Computed values

According to vdW-DF-cx, the (010) surface of InAuNiSn in C2/m (10.3 Å film) has a work function of 4.4 eV.
At the r²SCAN level, Ca$_{3}$IrSn$_{3}$(001) in C2/m (film thickness 14.3 Å) shows a work function of 3.8 eV.
According to PBEsol, Co$_{2}$MoSi$_{3}$(11$\bar{2}$0) in R3m (film thickness 3.8 Å) has a work function of 4.8 eV.
According to SOGGA, a (100)-oriented slab of Zr$_{4}$N$_{5}$ (ca. 11 Å thick, outermost nitrogen exchanged for carbon) has a work function of 3.1 eV.
According to r2SCAN+SOC, Au$_{2}$AgZn(110) in P4/mmm (film thickness 6.3 Å) has a work function of 4.6 eV.
At the PBEsol level, Nb$_{3}$VGa$_{2}$C$_{2}$(11$\bar{2}$0) in P3m1 (film thickness 7.7 Å) shows a work function of 3.7 eV.
According to SOGGA, a (100)-oriented slab of LaAg$_{2}$Zn$_{2}$ (roughly 8 angstroms thick, using the ordered phase's crystallographic axes, outermost silver atoms replaced by mercury) has a work function of 3.6 eV.
According to HSE06, the (001) surface of HT-TiPtGe in Pnma (11.2 Å film) has a work function of 4.5 eV.
According to vdW-DF3-opt2, MgGa$_{2}$SiAs$_{4}$(100) in I$\bar{4}$2m (film thickness 14.4 Å) has a work function of 4.4 eV.
According to HSE06, the (0001) surface of Au2CuZn4 in R-3m (6.8 Å film) has a work function of 3.8 eV.
At the LDA level, a (010)-oriented slab of Mg$_{2}$CuNiGe$_{2}$ (approximately 12 Å in thickness, {001}-oriented with respect to the parent tetragonal axes) shows a work function of 3.5 eV.
At the optB88-vdW level, CaRhGa$_{3}$(100) in I4mm (film thickness 10.5 Å) shows a work function of 4.0 eV.
At the LDA level, the (10-10) surface of MgTiN2 in R-3m (5.2 Å film) shows a work function of 3.9 eV.
At the PBEsol+U level, rutile vanadium(IV) oxide(100) in P4$_{2}$/mnm (film thickness 6.8 Å) shows a work function of 6.1 eV. In experiments on VO2 (P21/c), the work function is 4.81 eV.
At the HSE06 level, Ir$_{3}$Pt(100) in I4/mmm (film thickness 5.8 Å) shows a work function of 5.6 eV.
At the BEEF-vdW level, a BaTiRhP2(100) slab in I-4m2 (3.9 Å film) shows a work function of 3.9 eV.
At the r²SCAN level, ZrPtGe(010) in Pnma (film thickness 4.0 Å) shows a work function of 4.4 eV.
According to HSE06, TaVSi(100) in P4/nmm (film thickness 15.8 Å) has a work function of 4.3 eV.
At the PBEsol level, Sc$_{6}$Sb$_{5}$Te(010) in C2/m (film thickness 18.5 Å) shows a work function of 4.1 eV.
According to r²SCAN, Ag$_{5}$Cu$_{3}$(11$\bar{2}$0) in R3m (film thickness 5.6 Å) (remark: doubtful: the k-mesh, or the interpolation on it, may be too coarse) has a work function of 4.2 eV.
According to PBEsol, Ti$_{2}$Si(100) in I4/mcm (film thickness 9.1 Å) has a work function of 3.1 eV.
At the optB88-vdW level, Nb$_{3}$Si$_{2}$(100) in P4/mbm (film thickness 16.8 Å) shows a work function of 4.6 eV.
At the HSE06 level, the (101) surface of Ag2Cu3 in P4/mmm (8.3 Å film) shows a work function of 4.1 eV.
At the r²SCAN level, HfFePtAl(110) in F$\bar{4}$3m (film thickness 6.6 Å) shows a work function of 4.4 eV.
According to PBEsol, LaAuCu$_{2}$(11$\bar{2}$0) in R3m (film thickness 6.4 Å) has a work function of 3.5 eV.
At the HSE06 level, HfTi$_{2}$C$_{2}$(11$\bar{2}$0) in R$\bar{3}$m (film thickness 9.4 Å) shows a work function of 3.2 eV.
At the SOGGA level, Mg$_{8}$Pt$_{2}$Ni(110) in C2/m (film thickness 4.3 Å) shows a work function of 3.0 eV.
At the r²SCAN level, V$_{2}$Ni$_{13}$(100) in P$\bar{1}$ (film thickness 8.5 Å) shows a work function of 4.6 eV.
At the r2SCAN+SOC level, Fr$_{3}$Bi(110) in Fm$\bar{3}$m (film thickness 9.9 Å) shows a work function of 2.2 eV.
At the PBEsol level, Pd$_{6}$CuAl$_{2}$(100) in Fmmm (film thickness 4.0 Å) shows a work function of 5.1 eV.
According to LDA, a (110)-oriented slab of CV$_{2}$ (ca. 7 Å thick, outermost vanadium exchanged for molybdenum) has a work function of 3.3 eV.
According to PBEsol, WIr$_{5}$Al$_{4}$(110) in P4/mmm (film thickness 6.2 Å) has a work function of 5.0 eV.